Computed values

## pristine (100) surface of TiN, reaction Mo(CO)6 → Mo(CO)5* + CO* at a full inhibitor layer of butanal (bound by butanal → C4H7O* + ½ H2; 5.6 per nm²), less one molecule per cell,, 1.78 nm² cell, gas at 10 Pa
transition-state theory on optB88-vdW//r²SCAN+rVV10 results
remark: not checked against measurements; other bonds change too; the inhibitors move aside, over an unknown barrier; the product can fall back, so it assumes a further step that takes 1 s; with estimated vibrations
log10 of the net rate per site in s⁻¹, ignoring competing reactions (150 °C): -21.3
log10 of the net rate per site in s⁻¹, ignoring competing reactions (250 °C): -20.2
log10 of the net rate per site in s⁻¹, ignoring competing reactions (350 °C): -19.5

## OH-covered m-HfO₂(1̄11) (terminal hydroxyls: 2.3 nm⁻², bridging hydroxyls: 2.3 nm⁻²), tetrakis(dimethylamido)hafnium adsorbed on a full inhibitor layer of aniline (bound by aniline + OH* → C6H6N* + H2O; 4.6 per nm²), less one molecule per cell,, 1.31 nm² cell, gas at 10 Pa
transition-state theory on HSE06-D3(BJ)//r²SCAN+rVV10 results
remark: not checked against measurements; with estimated vibrations
log10 of the equilibrium fractional coverage by the intact molecule, ignoring reactions (250 °C): -8.4